DFT results

Task: estimate the phonons alone in r2SCAN, at 300 K result for Ti6ON2 (space group P-31m).
Answer: mean free path of electrons at 300 K in r2SCAN, with any correction for spin-orbit coupling 3.9 nm and phonon-limited resistivity at 300 K in r2SCAN, with any correction for spin-orbit coupling 50.19 μΩ cm

Task: estimate the phonons alone in r2SCAN, at 300 K result for La2Ni4ZnGe3 (space group P-4m2).
Answer: mean free path of electrons at 300 K in r2SCAN, with any correction for spin-orbit coupling 3.8 nm and phonon-limited resistivity at 300 K 45.65 μΩ cm